RPBE gives the (0001) surface of ThIr3 in R-3m an O adsorption energy (RPBE) of -1.14 eV, a N adsorption energy (RPBE) of -0.54 eV and a RPBE adsorption energy difference E_ads(N) − E_ads(O) of 0.591 eV.
RPBE gives the (001) surface of Fe13Pt3 in Amm2 (slab: large) an O adsorption energy (RPBE) of -0.736 eV.
RPBE predicts that Al2Fe3V(11-20) surface in #164 (slab: large) has an O adsorption energy (RPBE) of -1.36 eV.
RPBE gives Mg2Cu3Si in P63/mmc an O adsorption energy (RPBE) of -0.73 eV, a CO adsorption energy (RPBE) of -0.64 eV and an energy of adsorption of O minus that of CO using the Hammer–Hansen–Nørskov revised PBE (RPBE) functional of -0.09 eV.
RPBE predicts that In4HgAs4Se(11-20) surface in #160 (remark: relaxed again to a volume 9% larger than its try's) has an O adsorption energy (RPBE) of 1.11 eV, a CO adsorption energy (RPBE) of -0.06 eV and an energy of adsorption of O minus that of CO using the Hammer–Hansen–Nørskov revised PBE (RPBE) functional of 1.17 eV.
RPBE gives Ni8Mg3Gd(0001) surface in #160 an O adsorption energy (RPBE) of -1.10 eV, an OH adsorption energy (RPBE) of -1.37 eV and an energy of adsorption of O minus that of OH using the Hammer–Hansen–Nørskov revised PBE (RPBE) functional of 0.27 eV.
RPBE predicts that BiInTi6(211) surface in #200 has an O adsorption energy (RPBE) of -3.32 eV, a CO adsorption energy (RPBE) of -2.95 eV and an energy of adsorption of O minus that of CO using the Hammer–Hansen–Nørskov revised PBE (RPBE) functional of -0.37 eV.
RPBE gives PtHfSi(210) surface in #62 an O adsorption energy (RPBE) of -1.61 eV.
RPBE predicts that TiZr3C4(201) surface in #65 has an O adsorption energy (RPBE) of -0.209 eV.
RPBE gives the (001) surface of ThCoBC in P4/nmm an O adsorption energy (RPBE) of -1.145 eV.
RPBE gives τ1-Al3Fe3Si2(10-1) surface an O adsorption energy (RPBE) of -1.43 eV, a N adsorption energy (RPBE) of -0.80 eV and a RPBE adsorption energy difference E_ads(N) − E_ads(O) of 0.622 eV.
RPBE predicts that Al16Fe3Y4(001) surface in #123 has an O adsorption energy (RPBE) of -2.03 eV, a NH2 adsorption energy (RPBE) of -0.93 eV and an energy of adsorption of O minus that of NH2 using the Hammer–Hansen–Nørskov revised PBE (RPBE) functional of -1.10 eV.
RPBE predicts that the (10-11) surface of α-MoB2 in P6/mmm has an O adsorption energy (RPBE) of -0.37 eV, a C adsorption energy (RPBE) of 2.72 eV and a RPBE adsorption energy difference E_ads(C) − E_ads(O) of 3.09 eV.
RPBE gives AlCoFe6(001) surface in #123 an O adsorption energy (RPBE) of -0.77 eV.
RPBE predicts that the (10-1) surface of Nb2S3 in P21/m (slab: large) has an O adsorption energy (RPBE) of 0.21 eV, an OH adsorption energy (RPBE) of 0.05 eV and an energy of adsorption of O minus that of OH using the Hammer–Hansen–Nørskov revised PBE (RPBE) functional of 0.16 eV.
RPBE predicts that Ni2AsTe2(0001) surface in #194 has an O adsorption energy (RPBE) of 2.152 eV, an OOH adsorption energy (RPBE) of 4.52 eV and an energy of adsorption of O minus that of OOH using the Hammer–Hansen–Nørskov revised PBE (RPBE) functional of -2.37 eV.